Computed values

| Crystal | Space group | System | Method | Remark | Surface energy σ [J/m^2] |
|---|---|---|---|---|---|
| W₂Si₃As₃TeS₃ (10-11) surface | P-6 | - | r2SCAN+rVV10 | may be polar | 1.0 |
| MgZnAl4S8 | F-43m | (100) surface | r²SCAN | may be polar | 0.8 |
| InHf6N4 | R-3m | (01-18) surface | GGA-PBEsol | - | 1.8 |
| Ga4BiSb3 | I-42m | (102) surface | r²SCAN | - | 0.5 |